First-principles data

r²SCAN predicts that Ba2CaSiO [C2/m] has a formation energy of -1.4 eV/atom.
r²SCAN gives ordered Hf0.5Ti0.5GeSi [C2, #5] a formation energy of -0.4 eV/atom.